First-principles data

With PBEsol, we obtain for ordered Hg0.2Mg0.8Te(100) (space group I-4) (slab thickness = 5.1 Å) a surface energy of 0.46 J/m2.
Calculations on the (001) surface of MoSi2-type Hf2Cu (space group I4/mmm) (22.3 Å film) with r2SCAN (remark: doubtful: it includes the strain energy of another functional's geometry) yield a surface energy of 2.81 J/m2.
With PET-OMAD-S (machine-learned potential), we obtain for fcc Ag(111) (slab thickness = 7.2 Å) a surface energy of 1.00 J/m2. As measured, Ag (Fm-3m) has a mean surface energy of 1.13 J/m².
With Buckingham (force field), we obtain for TiO2(001) (space group Pnma) (slab thickness = 4.5 Å) a surface energy of 0.74 J/m2. In experiments on TiO2 (rutile, P42/mnm), the mean surface energy is 2.2 J/m² (calorimetry).
Calculations on BAlSb2(11-20) (space group R3m) (slab thickness = 6.1 Å) with MACE-MPA-0 (machine-learned potential) yield a surface energy of 0.27 J/m2.
With PBEsol, we obtain for PdPb2(101) (space group I4/mcm) (slab thickness = 9.1 Å) (remark: doubtful: it includes the strain energy of another functional's geometry) a surface energy of 0.66 J/m2.
With Stillinger-Weber (force field), we obtain for the (010) surface of Zn2SSe (space group Cm) (9.7 Å film) a surface energy of 1.05 J/m2.
Calculations on Li2MgTl(110) (space group Fm-3m) (slab thickness = 4.7 Å) with PET-MAD-S 1.6 (machine-learned potential) yield a surface energy of 0.58 J/m2.